Computed values

crystal  symmetry  system  theory  remark  result
amorphous InGaZnO4 of low density (5.24 g/cm³)  -  O atom (bonded to 1 In, 1 Ga and 1 Zn; 3.63 Å from the defect) at an O vacancy (charge +2; the missing O was bonded to 1 Ga and 3 Zn; nearest metals Zn at 1.8 Å, Ga at 2.0 Å, Zn at 2.8 Å, Zn at 2.8 Å and In at 3.5 Å)  LAK on r²SCAN geometries  such values missed their lab check; a learned potential made the glass; includes a lasting rearrangement of the glass  electric quadrupole coupling constant C_Q of the O-17 nucleus 4.57 MHz
interfacial Al in the Ru(0001)/bcc-Ta(110) coincidence-lattice supercell  -  substituting on the most compressed Ru site, one solute atom per 0.76 nm², matched at 6:5 surface cells, rotated by 19.5°, Ta strained by 0.2% and -1.8%  r2SCAN meta-GGA  not checked against measurements; an idealized interface, with no sites tried inside the Ta  segregation energy relative to a substitutional site in bulk Ru (negative = favorable segregation) -0.02 eV
monoclinic HfO2  P21/c  La_Hf, charge 0, spin 1/2, about C1 symmetry, nucleus: Hf with 7 O at 2.02 to 2.46 Å, 2.04 Å from the atom with the most spin  PBEsol on HSE06 geometries  the isotropic part lacks core polarization  isotropic hyperfine coupling constant of ¹⁷⁷Hf -14.4 MHz; ¹⁷⁷Hf dipolar HFC A_dip (A∥ = A_iso + 2A_dip) -0.67 MHz
monoclinic (P21/c) Hf0.5Zr0.5O2 with Ti on 6.25% of the cation sites  -  clamped to the polar phase's (111) plane at -2% biaxial strain, in its own lowest orientation, one quasi-random Hf15Zr15Ti2O64 cell  DFT (PBEsol)  not checked against measurements; the monoclinic phase is strongly distorted  total energy relative to the ferroelectric orthorhombic (Pca2_1) film -11.0 meV per formula unit
α-cristobalite SiO2 (101) with silanol number α_OH = 4.9 nm⁻² (single silanols)  -  Hf atom (in AlCl3HHfO2; bonded to O and 3 Cl, and to O of the surface) of the adsorbed product of the step Al-O-H* + HfCl4 → Al-O-HfCl3* + HCl (earlier: AlMe3 monomer binds at O-H and loses Me as CH4, then H2O replaces the grafted group's Me with OH, releasing CH4 (twice)), coverage 0.61 per nm²  PBEsol ΔSCF on r²SCAN+rVV10 geometries  not checked against measurements; the product may have lower forms; less sure for a transition metal in a compound  Hf 4f7/2 CLS relative to Hf coordinated to 4 Cl in an isolated HfCl4 molecule -1.39 eV
isolated neutral Be–Mg atom pair  -  lowest electronic state found, relative to the separate atoms  scalar-relativistic PBE0  not checked against measurements  pair interaction energy at an interatomic distance of 0.25 Å 782.9 eV; pair interaction energy at an interatomic distance of 0.3 Å 559.3 eV; pair interaction energy at an interatomic distance of 0.35 Å 414.2 eV; pair interaction energy at an interatomic distance of 0.4 Å 308.0 eV; pair interaction energy at an interatomic distance of 0.45 Å 230.3 eV; pair interaction energy at an interatomic distance of 0.5 Å 173.5 eV
fluorinated bixbyite In2O3(111), with 10.1 F per nm²  -  etch step *InF4 + *O + HF(g) + HF(g) → *InF4-F + *O-H + HF(g) (HF splitting its H-F bond over InF4 and O, with a second HF as the proton's relay), 1.78 nm² cell  r²SCAN+rVV10  not checked against measurements; a barrierless path may exist; a higher saddle may lie on the way; the saddle covers only a later part of the step; the saddle covers only part of the step; the saddle may be that of another motion; the surface has many forms, and lower ones may exist  E_TS − E_products(ads) 0.24 eV
gaseous tris(tert-butoxo)bismuth (Bi(OtBu)3)  -  C atom (bonded to 3 H and C; one of 9 alike), isolated molecule  r²SCAN ΔSCF on r²SCAN+rVV10 geometries  its lab check passed, but lacked some of these elements  C 1s binding energy (referenced to the vacuum level, calibrated to one measured line) 290.00 eV; C 1s CLS relative to C coordinated to 4 H in an isolated CH4 molecule -0.84 eV; C 1s XPS shift due to initial-state effects, relative to C with 4 bonded H neighbors in CH4 vapor 0.06 eV; final-state component ΔE_final of the C 1s shift from C bonded to 4 H in CH4 gas -0.90 eV
TaN  P-6m2  WC-type structure, in shear on (0001) along [2-1-10], other stresses relaxed  r2SCAN meta-GGA  past the first instability in r2SCAN  ΔV/V_0 at shear strain γ = 17.5% 2.4 %; ΔV/V_0 at shear strain γ = 21% 3.4 %; ΔV/V_0 at shear strain γ = 24.5% 4.3 %; ΔV/V_0 at shear strain γ = 28% 5.4 %; ΔV/V_0 at shear strain γ = 31.5% 6.5 %
Br atom loss from gaseous SbHBr to form SbH  -  -  PBE0-D3(BJ)//ωB97X-D3(BJ)  not checked against measurements  bond dissociation energy at 0 K 2.69 eV
wurtzite Al0.67Sc0.33N with Ga on 50% of the cation sites  -  stress-free, one quasi-random Ga24Sc16Al8N48 cell, single domain  r2SCAN meta-GGA  not checked against measurements  piezoelectric tensor element e33 1.78 C/m²; piezoelectric tensor element e31 -0.56 C/m²; piezoelectric tensor element e15 -0.24 C/m²; effective e31 of a clamped film -1.50 C/m²
amorphous In-Zn mixed oxide with a molar In-to-Zn ratio of 2:1  -  O atom (neighbours Zn at 2.05 Å (which has 4 O), In at 2.05 Å (5 O), Zn at 2.07 Å (4 O), In at 2.28 Å (5 O); 2.5 Å from the defect) at an O vacancy (charge +2; the missing O was bonded to 1 In and 3 Zn; nearest metals Zn at 2.0 Å, Zn at 2.0 Å, Zn at 2.3 Å, In at 2.7 Å and In at 3.3 Å)  HSE06 ΔSCF on r²SCAN geometries  not checked against measurements; a learned potential made the glass; without the cell's charged background, about 0.2 eV higher per unit of positive charge  O 1s core-level binding energy shift relative to the O average in the defect-free film 0.27 eV
diamond cubic Si  Fd-3m  Cr_Si, charge 0, spin 1, about Td symmetry, nucleus: Si with 4 Si at 2.35 to 2.36 Å, 5.95 Å from the atom with the most spin, mean of 12 alike  HSE06 hybrid DFT  may be spin-contaminated  Voronoi spin population of the atom -0.017 electrons; local s-channel spin population (PAW-sphere projection) -0.001 electrons; atomic p spin population ρ_p (PAW sphere) -0.007 electrons; d-projected spin magnetization within the atom's PAW sphere -0.001 electrons
bare Ru(0001) surface  -  (2,4-dimethylpentadienyl)(ethylcyclopentadienyl)ruthenium adsorbed on a full inhibitor layer of butanethiol (bound by BuSH → C4H9S* + ½ H2; 5.7 per nm²), less one molecule per cell,, 1.57 nm² cell  r²SCAN+rVV10  not checked against measurements  non-dissociative adsorption energy (negative if bound) -0.63 eV
gas-phase ion-pair formation e⁻ + GeCl(OEt) → Ge(OEt)⁺ + Cl⁻ + e⁻  -  -  PBE0-D3(BJ)//ωB97X-D3(BJ)  not checked against measurements  thermochemical onset at 0 K 7.20 eV
alpha-Al2O3  -  V_Al, net spin 2 μB at charge +1 and 3 μB at charge 0, in a metastable form at charge 0  HSE06 hybrid DFT  a lower electronic state was found; one vibration describes it poorly; such barriers missed their lab check, and real ones can be far lower  hole capture barrier E_b (classical, CCD, initial charge state q = 0) 0.00 eV